First-principles data

| formula | space group | system | theory | surface formation energy [J/m2] |
|---|---|---|---|---|
| Ag2 Al5 Cu3 | No. 12 | (010) face, 4.1-Å-thick slab | DFT (PBEsol) | 1.23 |